Computed values

A Zn atom (bonded to 5 O; 2.35 Å from the defect) at interstitial H (charge +1; as a hydroxyl; nearest metals Zn at 2.4 Å, Zn at 2.5 Å, Zn at 2.5 Å, In at 2.6 Å and Zn at 2.6 Å) in non-crystalline In-Zn oxide of metal composition In:Zn = 1:2 was studied in LAK on r2SCAN geometries (remark: such values missed their lab check; a learned potential made the glass; the sign means little, as η is near 1), where its ⁶⁷Zn quadrupolar coupling constant C_Q equals -22.4 MHz.
Within HSE06 on r2SCAN geometries, a Zn atom (bonded to 4 O; 2.58 Å from the defect) at interstitial H (charge -1; as H on metal; nearest metals In at 1.8 Å, Zn at 2.5 Å, Zn at 2.6 Å, Zn at 2.7 Å and Zn at 3.2 Å) in amorphous In-Zn oxide (In:Zn = 1:3) (remark: such values missed their lab check; a learned potential made the glass; usually not the lowest form at this charge; the sign means little, as η is near 1) is found to have a ⁶⁷Zn quadrupolar coupling constant C_Q of -14.8 MHz.
Within LAK on r2SCAN geometries, a Zn atom (bonded to 4 O; 2.45 Å from the defect) at interstitial H (charge +1; as a hydroxyl; nearest metals Zn at 2.4 Å, Zn at 2.5 Å, Zn at 2.7 Å, Zn at 2.8 Å and Ga at 3.1 Å) in amorphous mixed oxide of indium, gallium and zinc in the atomic proportions 3:1:2 (remark: such values missed their lab check; a learned potential made the glass) is found to have a ⁶⁷Zn quadrupolar coupling constant C_Q of 24.2 MHz.
A Zn atom (bonded to 4 O; 3.36 Å from the defect) at interstitial H (charge -1; as a hydroxyl; nearest metals Zn at 2.3 Å, Ga at 2.5 Å, Ga at 3.1 Å, Zn at 3.4 Å and Ga at 3.4 Å) in amorphous Ga-Zn oxide (Ga:Zn = 2:1) was studied in r²SCAN (remark: such values missed their lab check; a learned potential made the glass; metals trap two of the electrons), where its ⁶⁷Zn quadrupolar coupling constant C_Q equals -23.7 MHz and its ηQ equals 0.71.
Within LAK on r2SCAN geometries, a Zn atom (bonded to 4 O; 3.33 Å from the defect) at an O vacancy holding one H (charge +1; as H on metal; the missing O was bonded to 2 In and 2 Zn; nearest metals Zn at 2.0 Å, In at 2.1 Å, In at 2.4 Å, Zn at 2.5 Å and Zn at 3.5 Å) in amorphous mixed oxide of indium, gallium and zinc in the atomic proportions 2:1:3 (remark: such values missed their lab check; a learned potential made the glass) is found to have a ⁶⁷Zn quadrupolar coupling constant C_Q of 22.4 MHz.
Within r2SCAN with semicore states, a Zn atom (bonded to 4 O at 1.89 to 2.06 Å) in amorphous In-Ga-Zn oxide (In:Ga:Zn = 1:1:2) (defect-free, quenched sample 8) (remark: such values missed their lab check; a learned potential made the glass) is found to have a ⁶⁷Zn quadrupolar coupling constant C_Q of 27.0 MHz.
Within LAK on r2SCAN geometries, a Zn atom (bonded to 4 O; 2.85 Å from the defect) at an O vacancy holding one H (charge +1; as H on metal; the missing O was bonded to 1 Ga and 2 Zn; nearest metals Zn at 2.0 Å, Ga at 2.1 Å, Zn at 2.3 Å, Ga at 2.9 Å and Ga at 3.2 Å) in amorphous Ga-Zn oxide (Ga:Zn = 1:1) (remark: such values missed their lab check; a learned potential made the glass) is found to have a ⁶⁷Zn quadrupolar coupling constant C_Q of 20.3 MHz.
Within HSE06 on r2SCAN geometries, a Zn atom (bonded to 4 O; 2.67 Å from the defect) at an O vacancy with one H 2.1 Å away (charge -1; as H on metal; the missing O was bonded to 1 In, 1 Ga and 1 Zn; the metals nearest to the vacant site are Zn at 1.5 Å, Ga at 1.6 Å, In at 2.4 Å, Ga at 3.1 Å and Zn at 3.3 Å) in amorphous mixed oxide of indium, gallium and zinc in the atomic proportions 1:3:2 (remark: such values missed their lab check; a learned potential made the glass; the structure isn't a minimum in HSE06; metals trap two of the electrons, and in HSE06 such forms are almost never as stable as charge +1) is found to have a ⁶⁷Zn quadrupolar coupling constant C_Q of -12.4 MHz.